Compound, Space group, Theory, Result
BaSr₃Pt₅, Amm2, r2SCAN meta-GGA, average volume per atom 26 Å3/atom
MgScZrN3, C2/m, r2SCAN meta-GGA, bulk modulus B 199 GPa